Computed values

1. [Ir(NH2OH)(H2O)5]3+ in water, octahedral, singlet, ligand bound by 1 amine N, protonated at O on N; ligand, in any protonation state: hydroxylamine: ωB97M-V/SMD//B3LYP-D4 with no outer waters Wiberg bond order between iridium and the ligand's amine nitrogen 0.54, minimum iridium–water Wiberg bond index 0.32, max Wiberg BO for Ir–aqua bonds 0.40